r²SCAN predicts that the (010) facet of Sn2Sr5P6 in Pbam has a surface energy per unit area of 0.7 J/m².